First-principles data

- cubic Ta3W [Pm-3n, no. 223]: DFT (r2SCAN) ε_1 at 633 nm 0.77, imaginary part of the dielectric constant at a wavelength of 633 nm 26